{"compound": "Ba3Ag2Zn2Sb4 (barium silver zinc antimonide)", "space_group": "#164", "method": "HSE", "calculated band gap [eV]": 0.0}